DFT results

Compound; Symmetry; Case; Method; Remark; Result
4H-SiC; P63mc; interstitial Pt, 4H polytype, charge -1, spin 1/2, about C1 symmetry, nucleus: C with 3 Si at 1.79 to 1.91 Å and 1 Pt at 2.02 Å, 2.39 Å from the atom with the most spin; HSE06 hybrid DFT; -; "isotropic ¹³C hyperfine coupling constant 27.7 MHz; ¹³C anisotropic hyperfine parameter b (A∥ = a + 2b) 8.52 MHz; Voronoi atomic spin population ρ 0.086 electrons; s-projected spin magnetization within the atom's PAW sphere 0.005 electrons; net p-electron spin within the atom's projector augmented-wave sphere 0.045 electrons"
C; Fd-3m; Be(C)-Mg(C), charge -1, spin 1/2, about Cs symmetry, nucleus: C with 3 C at 1.49 to 1.50 Å and 1 Mg at 2.01 Å, with the most spin; r2SCAN on HSE06 geometries; in a test radical the isotropic part was over 25% off the all-electron value; "isotropic ¹³C hyperfine coupling constant 135 MHz; ¹³C anisotropic hyperfine parameter b (A∥ = a + 2b) 53.8 MHz"